Calculated properties

1. amorphous InGaZnO₄ cooled from the melt at 3 K/ps, O atom (bonded to 2 In and 1 Ga; 2.75 Å from the defect) at interstitial H (charge -1; as H on metal; nearest metals In at 1.8 Å, Ga at 2.7 Å, Zn at 2.9 Å, Ga at 2.9 Å and In at 2.9 Å): r²SCAN (remark: not checked against measurements; a learned potential made the glass; usually not the lowest form at this charge; includes a lasting rearrangement of the glass; without the cell's charged background, about 0.2 eV higher per unit of positive charge; with the core hole its sign may differ) O 1s binding energy shift in the initial-state approximation, relative to the O mean in the pristine film -0.26 eV, ΔE_B(O 1s, initial state) with respect to the same site in the defect-free cell -0.08 eV